With DFT-HSE06, we obtain for the MnP₂Rb₂S₆ (0 1 0) surface (P2₁/c, No. 14) (t_film = 6.1 Å) an electron affinity of 1.8 eV.

With DFT-HSE06, we obtain for the Ga₃N₂P (1 0 0) surface (Imm2, No. 44) (t_film = 8.5 Å) an electron affinity of 3.6 eV.

With DFT-PBEsol, we obtain for the cubic barium calcium tungsten oxide (1 1 0) surface (t_film = 8.9 Å) an electron affinity of 2.8 eV.

Calculations on the KLiO₂Zn (1 0 0) surface (C2/m, No. 12) (t_film = 9.3 Å) with PBEsol+U yield an electron affinity of 1.3 eV.

Calculations on the ordered InP₀.₄As₀.₆ (1 0 0) surface (I-4m2, No. 119) (t_film = 4.2 Å) with MVS yield an electron affinity of 3.3 eV.

Calculations on the CdCl₃FRb₂ (0 1 0) surface (Immm, No. 71) (t_film = 12.9 Å) with DFT-HSE06 yield an electron affinity of 2.3 eV.

With MGGAC, we obtain for the AgCl₃Sn (0001) surface (R-3, No. 148) (t_film = 12.0 Å) an electron affinity of 3.5 eV.

With DFT-PBEsol, we obtain for the AsO₆SbSr (11-20) surface (P312, No. 149) (t_film = 5.1 Å) an electron affinity of 3.8 eV.

In the lab, Rb2Te (phase not stated) shows an electron affinity of 0.5 eV. With DFT-PBEsol, we obtain for the (010) surface of alpha-Rb2Te (Pnma) (5.5 Å film) an electron affinity of 1.1 eV.

Calculations on the BeSe₃Te₂Zn₄ (1 0 0) surface (Imm2, No. 44) (t_film = 8.1 Å) with MS-PBEl yield an electron affinity of 3.3 eV.

Calculations on the (11-20) surface plane of lutetium oxyselenide (Lu₂O₂Se) (P-3m1, No. 164) (t_film = 7.4 Å) with DFT-r2SCAN yield an electron affinity of 2.3 eV.

With DFT-HSE06, we obtain for the Pb₃S₅Sn₂ (1 0 0) surface (C2/m, No. 12) (t_film = 10.6 Å) an electron affinity of 4.5 eV.